Computed values

Formula, Method, Shortest centre–ligand Bi–C bond length [Å], Longest bismuth-carbon distance from centre to ligand [Å], q_IAO of the central Bi [e], Q_Bader of the central Bi [e]
gaseous BiMe2(tBu), PBE0-D3(BJ), 2.251, 2.299, 0.67, 0.91
gaseous BiMe2(CF3), PBE0-D3(BJ), 2.243, 2.311, 0.72, 1.00